rSCAN predicts that AgAlSe2 in P-4m2 has a calculated smallest direct gap of 1.268 eV. Measurements on AgAlSe2 (chalcopyrite, I-42d) find a band gap of 2.55 eV.
HISS gives hexagonal Sb2Te in P-3m1 (+1.6% uniaxial strain along [1-100]) (remark: doubtful) a calculated smallest direct gap of 0.296 eV.
optB86b-vdW predicts that ordered Cd0.5Hg0.5S in C2 ((010)-plane biaxial strain: +2.4%) has a calculated smallest direct gap of 0.792 eV.
hybrid DFT (HSE06) gives ordered Si0.5Ge0.25Sn0.25 in Cm (uniaxially strained by -0.5% along [010]) a calculated smallest direct gap of 0.631 eV, an energy relative to the unstrained cell of 0.237 meV/atom and a uniaxial stress, positive in tension of -0.616 GPa.
MS2 gives MgIn2Te4 in I4/m a calculated smallest direct gap of 1.363 eV.
hybrid DFT (HSE06) gives Cu2HgGeS2Te2 in C2 (+2% biaxial strain in the (010) plane) a calculated smallest direct gap of 0.697 eV, an energy relative to the unstrained cell of 3.970 meV/atom and a mean in-plane stress, positive in tension of 1.299 GPa.
HSE06+D3(BJ) gives BiAsSe3 in R3m (at 3 gigapascals) a calculated smallest direct gap of 0.387 eV.
hybrid DFT (HSE06) gives MgO in Fm-3m (+1.6% uniaxial strain along [110], other dimensions held) a calculated smallest direct gap of 6.304 eV. Experiment gives unstrained MgO (magnesia, Fm-3m) a band gap of 7.8 eV.
HISS gives Tl3VSe4 in I-43m a calculated smallest direct gap of 2.656 eV.
B3PW91 predicts that ordered Cd0.5Hg0.5Se in Cm ((001)-plane biaxial strain: +0.75%) has a calculated smallest direct gap of 0.862 eV.
B3PW91 gives TlO3Cl in R3m a calculated smallest direct gap of 6.083 eV.
hybrid DFT (HSE06) predicts that Pb3Ge3S2Se2Te2 in Cm has a calculated smallest direct gap of 1.369 eV and a hole mass (harmonic mean over directions) of 0.294 m_e.
hybrid DFT (HSE06) predicts that CaSO4 in Pmn21 has a calculated smallest direct gap of 8.062 eV.
HISS predicts that ordered TcAs1.5P2.5 in P1 (cell parameters taken from Mn2As3P5) has a calculated smallest direct gap of 1.435 eV.
DFT (LDA) predicts that SnPtS2Se2 in C2/m (+1.6% uniaxial strain along [001], other dimensions held) has a calculated smallest direct gap of 0.874 eV.
hybrid DFT (HSE06) gives ordered Mg0.5Cd0.25Zn0.25O in R3m (uniaxially strained by +2% along [0001]) a calculated smallest direct gap of 2.930 eV.
B3PW91 predicts that ordered Mg0.5Cd0.5Se in P-4m2 (cell parameters taken from MgCdS2) has a calculated smallest direct gap of 3.077 eV.
hybrid DFT (HSE06) predicts that AgGaS2 in P3m1 has a calculated smallest direct gap of 2.118 eV. As measured, AgGaS2 (chalcopyrite, I-42d) has a band gap of 2.55 eV.
LC-ωPBE predicts that GaAl4BN6 in Cm has a calculated smallest direct gap of 10.56 eV.
hybrid DFT (HSE06) predicts that Pb2SnS2Te in P-3m1 has a calculated smallest direct gap of 0.598 eV.
DFT (r2SCAN) predicts that AuAsO4 in C2/c (on the lattice of AuPO4) has a calculated smallest direct gap of 2.454 eV.
r²SCAN+D3(BJ)+SOC predicts that LiAlSiSe4 in I-4 has a calculated smallest direct gap of 3.063 eV.
hybrid DFT (HSE06) predicts that zincite (ZnO) ((11-20)-plane biaxial strain: -0.8%) has a calculated smallest direct gap of 2.347 eV. Experiment gives unstrained ZnO (P63mc) a band gap of 3.37 eV (300 K).
DFT-PBEsol predicts that BaIn2PbCl6 in R3 (cell parameters taken from SrIn2PbCl6) has a calculated smallest direct gap of 2.978 eV.